Simulation summary

formula, symmetry, case, method, remark, result
gas-phase ion-pair formation e⁻ + P(NH2)(NHtBu)2 → P(NHtBu)2⁺ + NH2⁻ + e⁻, -, -, PBE0-D3(BJ)//ωB97X-D3(BJ), not checked against measurements, 0 K thermochemical limit for the reaction 7.97 eV
"amorphous mixed oxide of indium, gallium and zinc in the atomic proportions 1:3:2", -, "O atom (bonded to 3 Ga; 2.77 Å from the defect) at interstitial H (charge -1; as H on metal; nearest metals Ga at 1.8 Å, In at 1.9 Å, Ga at 3.1 Å, Ga at 3.3 Å and Ga at 3.3 Å)", r²SCAN, such values missed their lab check; a learned potential made the glass; usually not the lowest form at this charge; includes a lasting rearrangement of the glass, ¹⁷O QCC (C_Q) 6.33 MHz; quadrupolar asymmetry parameter ηQ 0.19
"α-Al2O3 (0001) (hydroxylated, bridging OH: 15.3 nm⁻²)", -, "C atom (in C4H10AlO3; bonded to 2 H, C and Al; one of 2 alike) of the adsorbed product of the step O-AlEt2* + O3 → O-AlEt(CH2CH2-OOOH)* (earlier: AlEt3 monomer binds at O-H and loses Et as C2H6), adsorbed at an areal density of 0.73/nm²", HSE06 ΔSCF on r²SCAN+rVV10 geometries, not checked against measurements; the product may have lower forms, "core-level shift (CLS) of C 1s relative to carbon bonded to 2 H, one C and one Al in the free AlEt3 molecule -2.02 eV"
elementary step c-(CH(O)CHCHCHCHCH)* → C6H6* + O* over Rh(100), -, -, harmonic transition-state theory on optB88-vdW//rev-vdW-DF2, the same calculation in rev-vdW-DF2 missed its lab check on barriers, log10(kf/s⁻¹) at 200 °C 9.8; log10(kf/s⁻¹) at 300 °C 10.4; log10(kf/s⁻¹) at 400 °C 10.8; log10 of the reverse reaction rate per site in s⁻¹ at unit coverages and 300 °C -1.0
"amorphous Si2N2O terminated with 1.7 NH2, 3.4 OH and 3.4 NH groups per nm²", -, "etch step (*NH)2(*O)SiF + HCl(g) → (*NH)2SiClF + *OH (HCl breaking the Si-O back bond), at the Si initially coordinated to one F (1.59 Å), one O (1.64 Å) and two N (1.69, 1.71 Å), cleavage of its 1.64 Å bond, 1.18 nm² surface cell", r²SCAN+rVV10, "its edge-sharing tetrahedra may be unusually reactive; one patch of a glass that a learned potential made; one site of one small amorphous model; the surface is metastable, as it has a lower form", "zero-point energy difference, product minus isolated reactants 0.10 eV"
BeSe, F-43m, "in shear on (111) along [1-10], other stresses relaxed", r²SCAN, -, normal strain εn across the shear plane at γ = 1.4% 0.0 %; normal strain εn across the shear plane at γ = 3.5% 0.0 %; normal strain εn across the shear plane at γ = 7% 0.1 %; normal strain εn across the shear plane at γ = 10.5% 0.3 %; normal strain εn across the shear plane at γ = 14% 0.5 %; normal strain εn across the shear plane at γ = 17.5% 0.6 %
ordered Hf0.5Zr0.5O2, Pc, "Ta–Y defect pair (Ta_Hf–Y_Zr), ordered alloy, ground-state structure in each charge state", DD-r²SCAN, not checked against measurements, "Ω_rel at q = 0 3.0 Å³; formation energy sensitivity to equibiaxial tensile strain in the (001) plane for the defect with charge 0, ∂E_form/∂ε -54 meV/%; dE_f/dε (uniaxial stress ∥ [100], tensile ε > 0, q = 0) -16 meV/%"
a shorted capacitor of polar (Pca21) Hf0.5Zr0.5O2 (001) between ZrN(001) electrodes, -, "8 cation planes thick, ordered alloy, rock-salt ZrN strained to fit the film, abrupt single-domain model, polarization counted from cubic fluorite, at the interface that the polarization points toward", r²SCAN+rVV10, not checked against measurements, "interfacial O–Zr contact density (O in the film, Zr in the electrode) 7.6 per nm²; shortest contact distance between film O and electrode Zr atoms 2.13 Å; mean contact distance d(O_film–Zr_electrode) 2.15 Å; interfacial Hf–N contact density (Hf in the film, N in the electrode) 3.8 per nm²; shortest contact distance between film Hf and electrode N atoms 2.33 Å; mean contact distance d(Hf_film–N_electrode) 2.36 Å"
wurtzite ZnO with Ga on 12.5% of the cation sites and compensating vacancies on 6.25% of the cation sites, -, "stress-free, one quasi-random Zn39Ga6O48 cell, uniform polarization reversal through the layered hexagonal structure", LDA, the same calculation in r2SCAN+rVV10 missed its lab check; real films switch at far lower fields, "intrinsic switching field from the maximum slope of the energy path, forward 14.1 MV/cm; backward-switching intrinsic Ec, from the steepest gradient of the energy–polarization path 12.0 MV/cm"
Cl/Si(100) at a coverage of 10.2 atoms/nm² (starting from the clean p(2×2) buckled-dimer surface), -, "one impact of a neutral 35 eV Ar atom, incident at 0° to the surface normal, trajectory 1.55 Å and 1.81 Å from two Cl atoms at 0.7 Å and 1.9 Å below the top respectively, 0 K slab, depth zero at the host's highest atom and increasing inward", r²SCAN molecular dynamics, "one trajectory, not a mean", projectile kinetic energy Ek at time 33.6 fs 19.75 eV; projectile kinetic energy Ek at time 36.3 fs 17.75 eV; projectile kinetic energy Ek at time 79.3 fs 12.64 eV; projectile kinetic energy Ek at time 270.3 fs 0.30 eV; projectile kinetic energy Ek at time 495.3 fs 1.18 eV; projectile kinetic energy Ek at time 648.3 fs 1.29 eV
splitting of Si(CH3)(OH)2–OSiH3 (a cluster mimicking low-k organosilica) at the Si–O bond by HF and H3O⁺ acting together in water, -, "associative reaction path, 1 M etchant as a preformed complex, 3 added explicit waters", DLPNO-CCSD(T)/CBS//B3LYP-D4 plus ωB97M-V/SMD solvation, this method missed its lab check, Gibbs free energy of the reactant complex relative to the separated reactants at 25 °C 26.0 kJ/mol
an SnS-type monolayer of SiTe, -, "in a form with the polar displacement along the diagonal, on its own relaxed lattice", r²SCAN, "not checked against measurements; the gap closes away from the polar form, so it's sensitive to the k-mesh; the gap closes, so it's sensitive to the k-mesh", ΔE vs. the polar structure 44.08 meV per 4-atom cell
W, Im-3m, "V_W-mediated Zr_W diffusion, path: the lowest for long-range travel", r²SCAN, -, migration barrier 1.94 eV
bare Ru(0001), -, "band of the C-H stretch of CH3 bonded to N (the 2nd highest in wavenumber of 7 such; 2 modes per cell) at the reacting site after the step Ta(NMe2)5 → Ta(NMe2)4* + NMe2*, 1.0 nm² cell", r²SCAN+rVV10, the product may have lower forms, bond length averaged over the stretching bonds 1.089 Å; bond-parallel Cartesian force constant k∥ between the two bonded atoms 30.1 eV/Å²
polar orthorhombic HfO2, Pca2_1, "Y dopant on a Hf site, charge +1, spin 1, about C1 symmetry, nucleus: O with 3 Hf at 2.13 to 2.27 Å and 1 O at 2.33 Å, with the most spin", r²SCAN on HSE06 geometries, "a lower, rearranged state exists; the defect's images may have set the spin's place; the electron may be partly the host's own; in a test radical the isotropic part was over 25% off the all-electron value", ¹⁷O A_iso -38.9 MHz; ¹⁷O anisotropic hfi parameter (A∥ − a)/2 -40.2 MHz
dimethylamine on bare GaP (110), -, molecularly adsorbed at 0.80 per nm², rev-vdW-DF2//r²SCAN+rVV10, the same calculation in r2SCAN+rVV10 missed its lab check, "electronic adsorption energy ΔE_ads, exothermic negative -1.43 eV"
"(Ca, Ti) co-doped layered hexagonal AlN with 16.7% Ca and 16.7% Ti on the cation sites, layers held flat", -, "film constrained in plane to the (0001) net of the wurtzite phase, equibiaxial strain 0%, alloy modeled by one Al32Ca8Ti8N48 SQS", HSE06 on r²SCAN+rVV10 geometries, not checked against measurements, "valence-band edge referenced to that of the wurtzite film, with anion-site alignment 0.50 eV; bottom of the conduction band relative to that in the wurtzite film after aligning at the anion sites -0.44 eV"
ZB GaAs, -, "As–C defect pair (As_Ga–C_As), ground-state configuration in each charge state", r²SCAN, -, "relaxation volume at charge -1, Fermi level at the top of the valence band -16.0 Å³; Ω_rel for q = -1 with EF at the conduction-band minimum -33.7 Å³; formation energy shift per percent of tensile biaxial (001) strain, q = -1, at EF = EV 83 meV/%; rate of change of the formation energy with uniaxial-stress tensile strain along [110], q = -1, Fermi energy at the valence band edge, lowest value over orientations 33 meV/%; strain coefficient of the formation energy (tension positive) for uniaxial loading along [110] with free lateral relaxation, most positive over orientations, charge -1, Fermi level at EV 49 meV/%"
4H-SiC(11-20) passivated with hydrogen except at the sites involved, -, "reaction CH3Cl(g) → CH3* + Cl* (dissociative adsorption; CH3 goes to the C atom and Cl to the Si atom) at two bonded surface atoms (bare Si and bare C), computational cell spanning 1.07 nm^2", HSE06-D3(BJ)//r²SCAN+rVV10, "its electronic state is in doubt; its k-points omit Γ, so the gap may be too wide", calculated thin-slab band gap including surface states at the transition state 0.58 eV
rhombohedral LaAlO3, -, "Ni dopant on an Al site, ground-state configuration in each charge state", DD-r²SCAN, "rough, as the host's stress is far from linear; not checked against measurements", Ω_rel at q = 0 2.1 Å³
V_Si near the Al2O3/Si(001) interface, -, "3.0 Å into the Si from interface 2, the lower (001) face of Si against Al2O3, at a site bonded to 4 Si", HSE, one site in one model; one charge is only metastable; a nearby site is lower; a lower state of another sort isn't counted; this method missed its lab check, "Fermi energy relative to the Si VBM at which charge states +2 and +1 are equally stable -0.25 eV; (+2/+1) charge transition level below the CBM of Si 1.38 eV; +2/+1 CTL referenced to the VBM of amorphous Al2O3 3.17 eV; thermodynamic transition level (+2/+1), energy below the conduction band minimum of amorphous Al2O3 2.27 eV"
reaction Ir(MeCp)(cod)* → Ir(MeCp)* + cod* on Ir(111) precovered with 5.6 CO per nm², -, "1.61 nm² cell, cod: 1,5-cyclooctadiene", harmonic transition-state theory on RPBE//rev-vdW-DF2, "a lower path, on which other bonds change too, may exist; DFT didn't follow the whole path; may be too fast, as any rise to the separated fragments isn't counted", "log10 of the reactive sticking coefficient at 300 °C, neglecting site blocking by the layer -34.4"
"amorphous mixed oxide of indium, gallium and zinc in the atomic proportions 2:1:3", -, "O atom (bonded to 1 Ga and 2 Zn; to 2 In and 1 Zn without the defect; 2.71 Å from the defect) at interstitial H (charge -1; as a hydroxyl; nearest metals Zn at 2.3 Å, Zn at 2.4 Å, Zn at 2.5 Å, Zn at 2.6 Å and In at 2.8 Å)", r²SCAN, "such values missed their lab check; a learned potential made the glass; metals trap two of the electrons, and in HSE06 such forms are almost never as stable as charge +1; includes a lasting rearrangement of the glass", ¹⁷O QCC (C_Q) -3.02 MHz; quadrupolar asymmetry parameter ηQ 0.50
argutite (GeO2), -, "N–N defect pair (N_O–N_O), charge +1, spin 1/2, about C1 symmetry, nucleus: Ge with 5 O at 1.86 to 1.94 Å and 1 N at 1.96 Å, 2.74 Å from the atom with the most spin", PBEsol on HSE06 geometries, this charge is never the stable one; the isotropic part lacks core polarization, isotropic ⁷³Ge hyperfine constant -23.1 MHz; ⁷³Ge axial hyperfine parameter b (defined by A∥ = a + 2b) -1.15 MHz
α-cristobalite SiO2(101) with 4.9 single silanols per nm², -, "N atom (in a molecule with no bond to the surface; bonded to H and 2 C; accepting an H bond from O, donating an H bond to O) of intact adsorbed HNEtMe, coverage 0.61 per nm²", HSE06 ΔSCF on r²SCAN+rVV10 geometries, "not checked against measurements; at best metastable, as a reacted form is lower", core-level N 1s binding-energy shift (relative to N bonded to H and 2 C in gaseous HNEtMe) 0.83 eV
O-site Cl dopant in a-InGaZnO4 (3 K/ps quench), -, "O site originally coordinated by Ga (1.87 Å), Zn (2.06 Å) and In (2.12 Å)", HSE06 (relaxed in HSE06), a learned potential made the glass; not checked against measurements; one site in one model, "Fermi level, counted upwards from the conduction band minimum, at which the ion takes two electrons and parts into a neutral O vacancy and a distant ion (charge +1) 0.66 eV"
a-GaZnO (Ga:Zn = 1:2), -, "Ga atom (bonded to 4 O; 3.24 Å from the defect) at interstitial H (charge -1; as H on metal; nearest metals Zn at 1.6 Å, Zn at 2.0 Å, Zn at 2.4 Å, Ga at 2.5 Å and Ga at 2.9 Å)", LAK on r²SCAN geometries, "such values missed their lab check; a learned potential made the glass; usually not the lowest form at this charge; includes a lasting rearrangement of the glass; the sign means little, as η is near 1", C_Q(⁷¹Ga) 13.0 MHz
"thermal ALD of TiN on N/Ti-terminated TiN(100) from Ti(N(CH3)2)2Cl2, then (CH3)2NNH2", -, "doses: 10 Pa for 2 s then 100 Pa for 10 s, with 5 s purges", a mean-field microkinetic model on r²SCAN+rVV10//rev-vdW-DF2 (worse than guessing on published processes), "this model missed its lab check; the model lacks some of a nitride's states, so a lack of growth may be false; growth from the precursor alone may be false; the model has no sink for the precursor's carbon, so any that stays limits growth; no growth of TiN; that may be false, as this functional puts deposition too far uphill", net areal density of N atoms added per cycle at 100 °C 0.00 atoms/nm²; net areal density of Ti atoms added per cycle at 100 °C 0.00 atoms/nm²; net areal density of N atoms added per cycle at 200 °C 0.00 atoms/nm²; net areal density of Ti atoms added per cycle at 200 °C 0.00 atoms/nm²; net areal density of N atoms added per cycle at 300 °C 0.00 atoms/nm²; net areal density of Ti atoms added per cycle at 300 °C 0.00 atoms/nm²
the aqueous cleavage of the Si-Ge bond of Si(GeH3)3-GeH3 (a cluster model of SiGe) by NH2O⁻, -, "3 further explicit waters, etchant at 1 mol/L, associative path", LC-ωPBE-D3(BJ)/SMD//B3LYP-D4, this method missed its lab check; ωB97M-V's barriers for Ge and SiGe are far above those from measured etch rates, "overall free-energy barrier ΔG‡ (25 °C, largest climb from the reactants or any earlier minimum) 88.1 kJ/mol; per-bond log10 TST rate (rate in s⁻¹) for 1 M etchant at T = 25 °C -2.6"
C1 N4 Si2, Aea2, Pb dopant on a C site, DD-RSH-CAM, this charge state isn't settled, distance between Pb and its nearest neighbor N in the +2 charge state 2.19 Å; magnitude of the Pb displacement from its lattice site for defect charge +2 2.10 Å
zinc-blende BN, -, "C–Mg defect pair (C_B–Mg_B), charge +1, spin 1/2, about Cs symmetry, nucleus: N with 3 B at 1.52 to 1.53 Å and 1 Mg at 1.85 Å, with the most spin", r²SCAN on HSE06 geometries, in a test radical the isotropic part was over 25% off the all-electron value, isotropic ¹⁴N hfcc 22.8 MHz; nitrogen-14 anisotropic hyperfine parameter (A∥ − a)/2 17.4 MHz
ordered Ga0.25Al0.75P, P-43m, "vanadium dopant on a Ga site, alloy with ordered site occupancies", HSE, less sure for a partly filled d or f shell; this method missed its lab check, transition level ε(0/-1) measured from the VBM 1.88 eV; transition level ε(0/-1) measured down from the CBM 0.43 eV